Computed values

We ran RPBE + dilute-defect thermodynamics on Al6 Re1 (space group Cmcm) (Al-rich by 0.2 at.%) (remark: the same calculation in r2SCAN missed its lab check on diffusion in compounds) and found that its effective activation energy at 300 °C of diffusion by the Al vacancy, formation plus migration (along a) is 2.00 eV and its effective activation energy at 300 °C of diffusion by the Al interstitial, formation plus migration (along a) is 1.74 eV.